First-principles data

Task: estimate the GGA-PBE result for orthorhombic TaBiBa2O6 (Pmm2) ((001) biaxial strain, ε = +4.5%).
Answer: volume per atom 18.3 Å³/atom